With HSE06@PBE, we obtain for a (112̄0) slab of magnesium zinc selenide MgZnSe₂ (about 8 Å thick, with O for the outermost Se) an electron affinity of 3.14 eV.
With DFT-r2SCAN, we obtain for the (11-20) surface of CuPt-ordered AlGaAs2 (R3m) (8.0 Å film) an electron affinity of 4.11 eV.